formula & space group & system & functional & remark & surface energy per unit area [J/m^2] \\
\hline
(10$\bar{1}$)-oriented Tl$_{2}$ZrTe$_{3}$ surface & P2$_{1}$/m & - & r2SCAN+rVV10 & - & 0.3 \\
(001)-oriented CuAl2-type Fe$_{2}$B surface & - & - & RPBE & - & 2.5 \\
Rh2GaGe2 & P-3m1 & (11-20) surface & r2SCAN meta-GGA & - & 1.1 \\
(100)-oriented MgNiIn$_{4}$ surface & I4/mcm & spin polarization neglected & r2SCAN meta-GGA & - & 0.6 \\
(20$\bar{2}$3)-oriented BaGeTeO$_{6}$ surface & P$\bar{6}$c2 & - & r2SCAN meta-GGA & may be polar & 1.0 \\
(221)-oriented Co$_{5}$Al$_{3}$ surface & Cmmm & - & DFT (PBEsol) & - & 2.4 \\
(001)-oriented PtO surface & P4$_{2}$/mmc & - & r2SCAN meta-GGA & - & 1.1 \\
(100)-oriented Sc$_{4}$NiIr$_{3}$ surface & I4/mmm & - & r2SCAN meta-GGA & - & 1.9 \\
(114)-oriented T2-Nb$_{5}$SiB$_{2}$ surface & - & - & r2SCAN meta-GGA & - & 2.8 \\
Cu3TaTe4 & I-42m & (312) surface & r2SCAN+rVV10 & may be polar & 0.3 \\
(110)-oriented Rb$_{2}$Zn$_{3}$F$_{8}$ surface & C2/m & - & r2SCAN+rVV10 & - & 0.4 \\
(511)-oriented HfZnAl surface & Cmmm & - & r2SCAN meta-GGA & - & 1.9 \\
(302)-oriented CuTeSe surface & P2$_{1}$3 & - & r2SCAN+rVV10 & - & 0.4 \\
(0001)-oriented CuGeAsS surface & R3m & - & r2SCAN+rVV10 & - & 0.5 \\
(101)-oriented Tl$_{2}$TiO$_{3}$ surface & Pnma & - & r2SCAN meta-GGA & - & 0.2 \\
(20$\bar{1}$)-oriented Bi$_{2}$TeSe$_{6}$ surface & C2/m & - & r2SCAN+D4 & - & 0.2 \\